Calculations on a Fe–P defect pair (Fe_Ga–P_N) in gallium nitride (in its lowest form at each charge) with HSE06 (remark: not checked against measurements) yield an Ω_rel for q = +1 with E_F at the valence-band maximum of 13.2 Å3, a relaxation volume in charge state +1 with the Fermi level at the conduction band minimum of 19.3 Å3, a strain derivative of the defect formation energy, dE_f/dε, for biaxial tension in the (001) plane, q = +1, E_F at the VBM of -371 meV/% and a first derivative of the defect formation energy with respect to tensile strain, [100] uniaxial stress, q = +1, Fermi level pinned at the top of the valence band of -126 meV/%.